Computed values

Calculations on a Na$_{Rb}$ center (9-fold site) in RbBr$_{4}$ (space group P1) (1 out of 6) with DFT (PBEsol) yield a ΔE$_{sub}$ of 0.84 eV. Calculations on Na$_{3}$Sr$_{3}$AsPSb (space group P$\bar{6}$) with r2SCAN meta-GGA yield an E$_{form}$ of -1.02 eV atom⁻¹.